First-principles data

crystal, space group, functional, remark, result
mercury nickel fluoride (HgNiF6), R-3, r2SCAN+U, -, elastic modulus c15 14.6 GPa
Sr-Cu-Al compound Sr3Cu4Al4, I-43m, r2SCAN meta-GGA, elastically unstable, elastic modulus c11 115 GPa; elastic modulus c12 30.2 GPa; elastic modulus c44 -4.5 GPa